Simulation summary

[r²SCAN ΔSCF on r²SCAN+rVV10 geometries] Mo(110)-(2×1)-O (θ = 1/2, 3-fold hollow sites), surface Mo atom (bonded to O and 10 Mo, and to N and C of the adsorbate; 1.1 Å below the adsorbate-free surface's top heavy atom) beside reacted imidazole (split into C3H3N2 (on Mo) and H (on Mo)), adsorption density 0.89 nm⁻² (remark: its lab check passed, but had no case like this; other products may be lower): core-level Mo 3d5/2 binding energy (from the Fermi level, calibrated to one measured line) = 228.24 eV, core-level Mo 3d5/2 binding-energy shift (relative to the substrate's own line) = 0.34 eV, initial-state part of the Mo 3d5/2 shift (relative to the substrate's own line) = 0.49 eV, final-state (screening) part of the Mo 3d5/2 shift (relative to the substrate's own line) = -0.15 eV